DFT results

We ran HSE06 on r2SCAN geometries on an O atom (bonded to 1 In, 1 Ga and 2 Zn; 3.21 Å from the defect) at interstitial H (charge +1; as a hydroxyl; nearest metals Ga at 2.4 Å, Zn at 2.5 Å, Zn at 2.7 Å, Zn at 2.8 Å and Ga at 3.0 Å) in amorphous InGaZnO4 (remark: such values missed their lab check; a learned potential made the glass) and found that its ¹⁷O C_Q is -3.33 MHz. We ran HSE06 on r2SCAN geometries on an O atom (bonded to 2 Ga and 1 Zn; 2.99 Å from the defect) at an O vacancy (charge 0; the missing O was bonded to 2 Ga and 1 Zn; nearest metals Zn at 1.6 Å, Ga at 1.6 Å, Ga at 2.7 Å, Zn at 3.7 Å and Ga at 3.7 Å) in amorphous gallium-zinc oxide (1:1 Ga:Zn) (remark: such values missed their lab check; a learned potential made the glass) and found that its ¹⁷O C_Q is 6.11 MHz. When an O atom (bonded to 3 In and 1 Zn; 3.46 Å from the defect) at interstitial H (charge -1; as H on metal; nearest metals Ga at 1.6 Å, Ga at 2.1 Å, Ga at 3.1 Å, In at 3.2 Å and In at 3.2 Å) in a-InGaZnO (In:Ga:Zn = 3:1:1) is calculated with LAK on r2SCAN geometries (remark: such values missed their lab check; a learned potential made the glass; usually not the lowest form at this charge), the ¹⁷O C_Q is 2.70 MHz. We ran LAK on r2SCAN geometries on an O atom (bonded to 2 In and 2 Zn at 2.04 to 2.15 Å) in a-InGaZnO (In:Ga:Zn = 2:2:1) (quenched, defect-free, sample ID 5) (remark: such values missed their lab check; a learned potential made the glass) and found that its ¹⁷O C_Q is 3.79 MHz. We ran LAK on r2SCAN geometries on an O atom (bonded to 2 In and 1 Ga; 3.76 Å from the defect) at an O vacancy (charge +2; the missing O was bonded to 2 In and 1 Ga; nearest metals In at 2.2 Å, In at 2.4 Å, Ga at 2.8 Å, Ga at 3.1 Å and Ga at 3.4 Å) in amorphous indium-gallium oxide (1:1 In:Ga) (remark: such values missed their lab check; a learned potential made the glass; includes a lasting rearrangement of the glass) and found that its ¹⁷O C_Q is 5.24 MHz. When an O atom (bonded to 3 Ga at 1.88 to 1.90 Å) (the 2nd highest in coupling of 3 such) in amorphous Ga2O3 (a-Ga2O3) (quenched, defect-free, sample ID 1) is calculated with LAK on r2SCAN geometries (remark: such values missed their lab check; a learned potential made the glass), the ¹⁷O C_Q is 5.63 MHz. When an O atom (neighbours Ga at 1.82 Å (which has 4 O), Zn at 1.92 Å (4 O), In at 2.15 Å (4 O); 2.68 Å from the defect) at an O vacancy (charge +2; the missing O was bonded to 2 Ga and 1 Zn; nearest metals Zn at 2.6 Å, Ga at 3.0 Å, Zn at 3.1 Å, Ga at 3.1 Å and In at 3.1 Å) in a-InGaZnO (In:Ga:Zn = 1:1:4) is calculated with HSE06 on r2SCAN geometries (remark: such values missed their lab check; a learned potential made the glass; includes a lasting rearrangement of the glass), the ¹⁷O C_Q is 4.82 MHz and the η_Q is 0.29. We ran LAK on r2SCAN geometries on an O atom (bonded to 4 Zn; to 1 In and 3 Zn without the defect; 3.88 Å from the defect) at an O vacancy (charge +2; the missing O was bonded to 1 In and 3 Zn; nearest metals Zn at 2.0 Å, Zn at 2.3 Å, In at 2.6 Å, Zn at 2.7 Å and Zn at 3.3 Å) in amorphous indium-zinc oxide (1:3 In:Zn) (remark: such values missed their lab check; a learned potential made the glass) and found that its ¹⁷O C_Q is -2.92 MHz. We ran HSE06 on r2SCAN geometries on an O atom (bonded to 4 In; 2.61 Å from the defect) at an O vacancy holding two H (charge 0; as two H on metals; the missing O was bonded to 4 In; nearest metals In at 2.1 Å, In at 2.2 Å, In at 2.3 Å, In at 2.3 Å and In at 3.4 Å) in a-InGaZnO (In:Ga:Zn = 10:1:1) (remark: such values missed their lab check; a learned potential made the glass; the sign means little, as η is near 1) and found that its ¹⁷O C_Q is -2.29 MHz. We ran LAK on r2SCAN geometries on an O atom (bonded to 1 Ga and 3 Zn at 1.90 to 2.14 Å) in a-InGaZnO (In:Ga:Zn = 4:2:3) (quenched, defect-free, sample ID 1) (remark: such values missed their lab check; a learned potential made the glass) and found that its ¹⁷O C_Q is 3.44 MHz. We ran HSE06 on r2SCAN geometries on an O atom (neighbours Ga at 1.91 Å (which has 5 O), Zn at 1.94 Å (4 O), Zn at 2.07 Å (4 O), Zn at 2.22 Å (4 O); 3.93 Å from the defect) at an O vacancy (charge 0; the missing O was bonded to 3 In and 1 Ga; nearest metals Ga at 1.7 Å, In at 2.2 Å, In at 2.5 Å, In at 2.6 Å and Zn at 3.1 Å) in a-InGaZnO (In:Ga:Zn = 1:3:2) (remark: such values missed their lab check; a learned potential made the glass) and found that its ¹⁷O C_Q is 4.18 MHz and its η_Q is 0.40. We ran r2SCAN on an O atom (bonded to 3 In at 2.13 to 2.20 Å) in amorphous indium-zinc oxide (5:1 In:Zn) (quenched, defect-free, sample ID 1) (remark: such values missed their lab check; a learned potential made the glass) and found that its ¹⁷O C_Q is 2.07 MHz and its η_Q is 0.89. We ran LAK on r2SCAN geometries on an O atom (bonded to 4 Zn at 1.90 to 2.03 Å) in a-InGaZnO (In:Ga:Zn = 5:1:6) (quenched, defect-free, sample ID 2) (remark: such values missed their lab check; a learned potential made the glass) and found that its ¹⁷O C_Q is -3.45 MHz. We ran HSE06 on r2SCAN geometries on an O atom (bonded to 4 Zn; 3.67 Å from the defect) at interstitial H (charge -1; as a hydroxyl; nearest metals Zn at 2.4 Å, Zn at 2.5 Å, In at 2.5 Å, In at 2.9 Å and In at 3.3 Å) in a-InGaZnO (In:Ga:Zn = 5:1:3) (remark: such values missed their lab check; a learned potential made the glass; it may ionize in a larger cell; metals trap two of the electrons, and in HSE06 such forms are almost never as stable as charge +1; includes a lasting rearrangement of the glass) and found that its ¹⁷O C_Q is 1.89 MHz. When an O atom (bonded to 1 In and 3 Zn; 3.06 Å from the defect) at interstitial H (charge -1; as a hydroxyl; nearest metals Zn at 2.3 Å, Zn at 2.4 Å, Zn at 2.5 Å, In at 2.5 Å and Zn at 2.7 Å) in a-InGaZnO (In:Ga:Zn = 2:1:3) is calculated with r2SCAN (remark: such values missed their lab check; a learned potential made the glass; it may ionize in a larger cell; metals trap two of the electrons, and in HSE06 such forms are almost never as stable as charge +1; includes a lasting rearrangement of the glass; the sign means little, as η is near 1), the ¹⁷O C_Q is 1.62 MHz and the η_Q is 0.96. When an O atom (bonded to 2 In and 1 Ga; 3.46 Å from the defect) at an O vacancy holding two H (charge +2; as one H on metal and a hydroxyl; the missing O was bonded to 3 In and 1 Ga; nearest metals In at 2.1 Å, Ga at 2.1 Å, In at 2.4 Å, In at 2.6 Å and In at 3.3 Å) in amorphous indium-gallium oxide (2:1 In:Ga) is calculated with LAK on r2SCAN geometries (remark: such values missed their lab check; a learned potential made the glass), the ¹⁷O C_Q is 4.10 MHz. We ran r2SCAN on an O atom (neighbours Zn at 1.94 Å (which has 4 O), In at 2.09 Å (6 O), In at 2.11 Å (5 O); 2.63 Å from the defect) at interstitial H (charge -1; as H on metal; nearest metals In at 1.8 Å, In at 2.1 Å, Zn at 2.2 Å, Zn at 2.8 Å and Ga at 3.0 Å) in a-InGaZnO (In:Ga:Zn = 4:1:1) (remark: such values missed their lab check; a learned potential made the glass; the structure isn't a minimum in HSE06; usually not the lowest form at this charge) and found that its ¹⁷O C_Q is 3.79 MHz and its η_Q is 0.64. When an O atom (bonded to 1 Ga and 2 Zn; 3.86 Å from the defect) at interstitial H (charge +1; as a hydroxyl; nearest metals Zn at 2.4 Å, Zn at 2.6 Å, Zn at 2.6 Å, Zn at 3.0 Å and Ga at 3.0 Å) in amorphous gallium-zinc oxide (1:5 Ga:Zn) is calculated with LAK on r2SCAN geometries (remark: such values missed their lab check; a learned potential made the glass), the ¹⁷O C_Q is 4.66 MHz. When an O atom (bonded to 1 In and 2 Ga; 2.95 Å from the defect) at interstitial H (charge -1; as a hydroxyl; nearest metals Zn at 2.6 Å, Zn at 2.6 Å, Ga at 2.6 Å, Ga at 2.6 Å and In at 2.9 Å) in amorphous In-Ga-Zn oxide (In:Ga:Zn = 1:1:2) is calculated with LAK on r2SCAN geometries (remark: such values missed their lab check; a learned potential made the glass; metals trap two of the electrons, and in HSE06 such forms are almost never as stable as charge +1; includes a lasting rearrangement of the glass), the ¹⁷O C_Q is 4.73 MHz. We ran r2SCAN on an O atom (bonded to 1 In, 2 Ga and 1 Zn; 3.21 Å from the defect) at interstitial H (charge -1; as H on metal; nearest metals Zn at 1.6 Å, Ga at 1.8 Å, Ga at 2.7 Å, Ga at 3.4 Å and Ga at 3.4 Å) in a-InGaZnO (In:Ga:Zn = 1:4:1) (remark: such values missed their lab check; a learned potential made the glass; usually not the lowest form at this charge) and found that its ¹⁷O C_Q is 2.91 MHz and its η_Q is 0.54. We ran HSE06 on r2SCAN geometries on an O atom (bonded to 1 In, 2 Ga and 1 Zn at 1.89 to 2.14 Å) in a-InGaZnO (In:Ga:Zn = 3:1:2) (quenched, defect-free, sample ID 6) (remark: such values missed their lab check; a learned potential made the glass) and found that its ¹⁷O C_Q is -2.18 MHz. We ran r2SCAN on an O atom (bonded to 2 In and 1 Ga; 3.79 Å from the defect) at an O vacancy holding one H (charge +1; as H on metal; the missing O was bonded to 4 In; nearest metals In at 2.0 Å, In at 2.3 Å, In at 2.5 Å, In at 2.7 Å and In at 3.6 Å) in a-InGaZnO (In:Ga:Zn = 2:1:1) (remark: such values missed their lab check; a learned potential made the glass) and found that its ¹⁷O C_Q is 3.63 MHz and its η_Q is 0.45. We ran LAK on r2SCAN geometries on an O atom (bonded to 2 Ga and 2 Zn; 3.80 Å from the defect) at an O vacancy (charge 0; the missing O was bonded to 2 Ga and 2 Zn; nearest metals Ga at 1.4 Å, Ga at 1.6 Å, Zn at 2.1 Å, Zn at 2.6 Å and Ga at 3.4 Å) in amorphous gallium-zinc oxide (2:1 Ga:Zn) (remark: such values missed their lab check; a learned potential made the glass; the sign means little, as η is near 1) and found that its ¹⁷O C_Q is 2.13 MHz. When an O atom (bonded to 1 In and 2 Ga; 2.18 Å from the defect) at interstitial H (charge +1; as a hydroxyl; nearest metals Ga at 2.4 Å, Ga at 2.4 Å, Zn at 2.4 Å, Ga at 2.7 Å and Zn at 2.9 Å) in amorphous In-Ga-Zn oxide (In:Ga:Zn = 1:2:1) is calculated with r2SCAN (remark: such values missed their lab check; a learned potential made the glass), the ¹⁷O C_Q is 4.43 MHz and the η_Q is 0.45.